According to r²SCAN+D3(BJ), ordered InSbS1.5Te1.5 (No. 10) has an average distance from the In site to its 6 nearest neighbors of 2.829 Å.

At the PBEsol level, sodium lanthanum indium selenide (Na2LaInSe4) (No. 10) shows an average distance from the In site to its 6 nearest neighbors of 2.822 Å.